Computed values

With r2SCAN with HSE06 band edges, we obtain for carbon on the germanium site in zinc-blende GeSi [F-43m, No. 216] (at the chemical-potential limit giving the lowest formation energy, Δμ(C) = -0.59 eV, Δμ(Ge) = 0 eV (elemental references)) (remark: not checked against measurements) a formation energy at the VBM for charge state 0 of 2.34 eV, a formation energy at the VBM for charge state -2 of 5.16 eV and a ΔH_f (E_F = E_VBM + E_g/2) of 2.34 eV. With r2SCAN+rVV10, we obtain for the reaction [C5HF6O2]* + HfCp(NMe2)3 → NMe2* + [C5HF6O2]Hf(C5H5)(NMe2)2* (HfCp(NMe2)3 = (cyclopentadienyl)tris(dimethylamido)hafnium) at a full inhibitor layer of hexafluoroacetylacetone (enol) (bound by Hhfac + OH* → C5HO2F6* + H2O; 2.5 per nm²), less one molecule per cell, on amorphous HfO2 with 6.7 OH per nm² (1.19 nm² cell) (remark: not checked against measurements; one patch of a glass that a learned potential made; the reference layer relaxed to a lower form) an E(adsorbed products) − E(separated reactants) of -0.19 eV. Calculations on the reaction CCHCHC* → CHCHC* + C* on Ru(10-11) with harmonic transition-state theory on rev-vdW-DF2 (remark: this method missed its lab check on barriers) yield a 200 °C forward rate constant, log10(k/s⁻¹) of -1.3, a 300 °C forward rate constant, log10(k/s⁻¹) of 1.2, a 400 °C forward rate constant, log10(k/s⁻¹) of 3.0 and a log10 of the reverse rate constant in s⁻¹ at 300 °C, per site at unit coverages of -1.4. Calculations on an ordered monolayer of the aminosilane C16H21NSi (O-H* + R-SiMe2(NMe2) → O-SiMe2R* + HNMe2, R = biphenyl-4-yl) on hydroxylated α-quartz SiO2(0001) (9.7 geminal silanols/nm²) (3.25 molecules/nm², 2 per cell) with rev-vdW-DF2 (remark: this kind of calculation missed its lab check) yield a ML thickness (top atom of uncoated substrate to top atom of film, leaving out H) of 9.1 Å. Calculations on an O atom (bonded to 2 In, 1 Ga and 1 Zn; to 1 In, 1 Ga and 1 Zn without the defect; 2.93 Å from the defect) at an O vacancy (charge 0; the missing O was bonded to 1 Ga and 2 Zn; nearest metals Ga at 1.5 Å, Zn at 1.5 Å, Zn at 2.2 Å, Ga at 3.2 Å and Ga at 3.6 Å) in amorphous InGaZnO4 (a-InGaZnO4) with r²SCAN (remark: not checked against measurements; a learned potential made the glass; with the core hole its sign may differ) yield an initial-state O 1s core-level binding energy shift relative to the O average in the defect-free film of 0.13 eV and a ΔE_B(O 1s, initial state) with respect to the same site in the defect-free cell of -0.08 eV. With r2SCAN+rVV10, we obtain for tetragonal Hf0.5Zr0.5O2:Ce (P42/nmc, Ce at 12.5% of cations) (polar-phase (111) in-plane lattice, ε_∥ = +2%, this phase in its lowest-energy epitaxial orientation, single quasirandom Hf14Zr14Ce4O64 supercell) (remark: the tetragonal cell is distorted, and is tetragonal only on average) an effective coordination number around Ce of 7.3, a mean interatomic distance from Ce to its bonded neighbors of 2.300 Å, an effective coordination number around Hf of 6.3, a mean interatomic distance from Hf to its bonded neighbors of 2.125 Å, an effective coordination number around Zr of 6.6 and a mean interatomic distance from Zr to its bonded neighbors of 2.158 Å. With PBEsol on rescaled r2SCAN geometries, we obtain for a freestanding 1.19-nm-thick (111)-oriented thin film of silver [Fm-3m, No. 225] (number of atomic layers: 5, T: 300 K, transport axis: [1-21]) (remark: not checked against measurements) a ballistic Landauer conductance per width of 13.1 G₀/nm, a conductance per unit cross-section in the ballistic limit of 0.864 ×10¹⁵ S/m², an area-normalized ballistic conductance relative to bulk of 0.976 and a ratio of electrical conductivity to that of the bulk for a common constant relaxation time of 0.955. With r2SCAN-D4/SMD//B3LYP-D4 with 12 explicit outer waters, we obtain for the aqueous equilibrium [FeCl4]⁻ + Cl⁻ + H2O ⇌ [FeCl5(H2O)]²⁻ (remark: the same calculation in ωB97M-V/SMD missed its lab check; the method's mean absolute error on like measurements is 1.9 log units) a log K for binding at 25 °C of -6.1. With r²SCAN, we obtain for zinc-blende SiC (3C, F-43m) containing 7.6×10²⁰ In atoms/cm³ in place of 1.56% of the C atoms (neutral dopants arranged periodically, fixed undoped r2SCAN cell, without spin-orbit interaction) (remark: not checked against measurements) a hole–dopant scattering potential (rms matrix element × cell volume) for states 0.62 Å⁻¹ apart and 0.14 eV from the band edge of 24 eV Å³. With optB88-vdW//rev-vdW-DF2, we obtain for the reaction Mo((CH3)3CN)2(N(CH3)2)2* → Mo((CH3)3CN)(N(CH3)2)2* + (CH3)3CN* on Mo(110) precovered with 9.1 NH per nm² (slab cell with a surface area of 1.75 nm²) (remark: the same calculation in rev-vdW-DF2 missed its lab check on clean surfaces' barriers; the layer rearranges into a higher form than its reference, and a lower one may exist; it binds differently on the clean surface) a coverage-induced shift of the transition-state energy from its clean-surface value, both relative to the gas phase of 4.48 eV. Calculations on the Ir + Bi system (two neutral atoms in free space) (lowest electronic state found, unrestricted calculation) with scalar-relativistic r2SCAN yield a ⟨S²⟩ value at R = 1 Å of 2.01, a ⟨S²⟩ value at R = 1.1 Å of 2.01, a ⟨S²⟩ value at R = 1.2 Å of 2.01, a ⟨S²⟩ value at R = 1.3 Å of 2.02, a ⟨S²⟩ value at R = 1.4 Å of 2.01 and a ⟨S²⟩ value at R = 1.5 Å of 0.00. Calculations on the intermediate in the aqueous cleavage of the Si-O bond of SiH-O at a corner of the cage Si4O6, whose other corners bear H (a cluster model of hydrogen silsesquioxane) by F⁻ (3 further explicit waters, etchant at 1 mol/L, associative path; at this point: adduct) with ωB97M-V/SMD//B3LYP-D4 yield a WBI of the Si–O bond to the leaving group of 0.46, an IAO charge on the central Si atom of 1.64 e, an intrinsic atomic orbital (IAO) charge of the departing oxygen of -1.02 e and a Wiberg bond index (WBI) for the new Si-F bond of 0.50. With LAK on r2SCAN geometries, we obtain for an O atom (neighbours Zn at 1.90 Å (which has 3 O), Zn at 1.97 Å (4 O), Zn at 2.01 Å (4 O), Zn at 2.04 Å (3 O); 2.48 Å from the defect) at an O vacancy (charge +1; the missing O was bonded to 4 Zn; nearest metals Zn at 1.7 Å, Zn at 1.7 Å, Zn at 2.2 Å, Zn at 3.2 Å and Zn at 3.3 Å) in amorphous Ga-Zn mixed oxide with a molar Ga-to-Zn ratio of 1:2 (remark: not checked against measurements; a learned potential made the glass; the structure isn't a minimum in HSE06; this form is never the stable one in HSE06) a ¹⁷O isotropic hyperfine coupling constant of -38.7 MHz, a smallest-magnitude ¹⁷O A-tensor principal component of -28.8 MHz, a ¹⁷O HFC tensor principal value of intermediate magnitude of -29.1 MHz and a largest-magnitude ¹⁷O A-tensor principal component of -58.1 MHz. With CCSD(T)//ωB97X-D3(BJ), we obtain for the gas-phase dissociative ionization e⁻ + InMe(SiH3) → InMe + SiH3⁺ + 2 e⁻ (remark: not checked against measurements) a thermodynamic energy threshold E_thr at 0 K of 9.11 eV. Calculations on phosphorus on the aluminum site in corundum (alumina) (charge -3, spin 1/2, about C1 symmetry, nucleus: Al with 3 O at 1.79 Å, 2.31 Å from the atom with the most spin) with HSE (remark: this charge is never the stable one) yield a quadrupole coupling constant C_Q(²⁷Al) of 5.41 MHz, an asymmetry parameter η of 0.35, a net spin within the atom's Voronoi cell of -0.003 electrons, a s-projected spin magnetization within the atom's PAW sphere of -0.003 electrons and a p-orbital spin population in the atom's PAW sphere of -0.003 electrons. With PBE0-D3(BJ)//ωB97X-D3(BJ), we obtain for dissociative electron attachment to gas-phase WSF3 yielding WSF2⁻ + F (remark: not checked against measurements) a thermodynamic energy threshold E_thr at 0 K of 3.25 eV.